formula	case	theory	Si-O Wiberg bond order (bond to the leaving group)	IAO charge on the central Si atom [e]	IAO charge q(O) of the leaving atom [e]
second transition state in the aqueous cleavage of the Si-O bond of Si(OH)3-OCH3 (a cluster model of deposited SiO2) by acid hydrolysis with H3O⁺	3 further explicit waters, etchant at 1 mol/L, associative path; at this point: Si-O breaks and H transfer	ωB97M-V/SMD//B3LYP-D4	0.30	1.90	-0.57